HSE06 on r2SCAN geometries predicts that an O atom (neighbours Ga at 1.88 Å (which has 4 O), Zn at 1.97 Å (4 O), In at 2.22 Å (6 O), Ga at 2.26 Å (5 O); 3.1 Å from the defect) at an O vacancy holding two H (charge 0; as two H on metals; the missing O was bonded to 2 Ga and 2 Zn; nearest metals Zn at 1.9 Å, Ga at 2.0 Å, Ga at 2.1 Å, Zn at 2.4 Å and Zn at 3.4 Å) in a-InGaZnO (In:Ga:Zn = 1:3:2) (remark: such values missed their lab check; a learned potential made the glass) has a quadrupole coupling C_Q of ¹⁷O of -3.42 MHz and a field-gradient asymmetry η of 0.60.
r2SCAN gives an O atom (bonded to 4 Zn; 3.53 Å from the defect) at interstitial H (charge -1; as a hydroxyl; nearest metals Zn at 2.3 Å, Zn at 2.5 Å, Zn at 2.5 Å, Zn at 2.6 Å and Ga at 2.9 Å) in amorphous In-Ga-Zn oxide (In:Ga:Zn = 1:1:4) (remark: such values missed their lab check; a learned potential made the glass; it may ionize in a larger cell; metals trap two of the electrons, and in HSE06 such forms are almost never as stable as charge +1; includes a lasting rearrangement of the glass; the sign means little, as η is near 1) a quadrupole coupling C_Q of ¹⁷O of -1.87 MHz and a field-gradient asymmetry η of 0.98.
r2SCAN predicts that an O atom (bonded to 2 In and 2 Zn at 2.00 to 2.13 Å) in amorphous ternary oxide containing indium and zinc in a mole ratio of 2 to 1 (defect-free, melt-quenched sample 8) (remark: such values missed their lab check; a learned potential made the glass) has a quadrupole coupling C_Q of ¹⁷O of -2.62 MHz and a field-gradient asymmetry η of 0.64.
r2SCAN predicts that an O atom (bonded to 1 In and 2 Ga; 2.54 Å from the defect) at interstitial H (charge -1; as H on metal; nearest metals Ga at 1.6 Å, Ga at 2.7 Å, Ga at 2.9 Å, Zn at 3.2 Å and Zn at 3.4 Å) in a-InGaZnO (In:Ga:Zn = 1:2:1) (remark: such values missed their lab check; a learned potential made the glass; usually not the lowest form at this charge) has a quadrupole coupling C_Q of ¹⁷O of 5.26 MHz and a field-gradient asymmetry η of 0.64.